r²SCAN + Landauer transport gives oxygen at a Σ7 (321)[1̄11] symmetrical tilt grain boundary in face-centered cubic iridium (substitutional solute on the Ir site, 3.62 atoms nm⁻²) (remark: this method missed its lab check on pure metals' clean boundaries; may not be converged) a solute-induced increase in specific grain boundary resistance of 0.074 fΩ m², a RA product of 0.829 fΩ m², an electron reflection coefficient R (mean) of 62.4 % and a Landauer–Büttiker conductance per unit area of 0.7533 ×10¹⁵ S/m².
LAK on r²SCAN geometries gives an O atom (bonded to 4 In; 2.82 Å from the defect) at interstitial H (charge -1; as H on metal; nearest metals In at 1.8 Å, In at 2.1 Å, In at 2.8 Å, In at 3.1 Å and In at 3.2 Å) in amorphous In-Zn oxide (In:Zn = 5:1) (remark: such values missed their lab check; a learned potential made the glass; usually not the lowest form at this charge) an oxygen-17 quadrupolar coupling C_Q of -2.41 MHz.
transition-state theory on HSE06-D3(BJ)//r²SCAN+rVV10 gives the reaction O-Zr(NMe2)3* + H2O → O-Zr(NMe2)2(OH)* + HNMe2 (co-reactant's ligand exchange; following O-H* + Zr(NMe2)4 → O-Zr(NMe2)3* + HNMe2; the grafted Zr is bonded to two O and one OH of the surface) on monoclinic HfO₂(001) bearing 7.6 bridging OH per nm² (hydroxylated) (cell area 1.06 nm²) (remark: r2SCAN+rVV10 missed its lab check on barriers; a higher saddle may lie on the way; a lower path may exist; the barrier may be largely the molecule's release from another site) a base-10 logarithm of the forward reaction rate (s⁻¹ per vacant site) for the gaseous reactant at 1 Torr and 200 °C of 4.4, a base-10 logarithm of the forward reaction rate (s⁻¹ per vacant site) for the gaseous reactant at 1 Torr and 300 °C of 4.0, a base-10 logarithm of the forward reaction rate (s⁻¹ per vacant site) for the gaseous reactant at 1 Torr and 400 °C of 3.7, a log10 k for the surface reaction of the adsorbed reactant (k in s⁻¹, 100 °C) of 4.9, a log10 k for the surface reaction of the adsorbed reactant (k in s⁻¹, 200 °C) of 6.7 and a log10 k for the surface reaction of the adsorbed reactant (k in s⁻¹, 300 °C) of 7.9.
r²SCAN+rVV10 gives zinc blende AlN with C on 2.08% of the anion sites and O on 2.08% of the anion sites (variable-cell relaxation to zero stress, Al₄₈CN₄₆O supercell) an effective coordination number of O of 4.0 and a d_mean(O), bond length of 1.953 Å.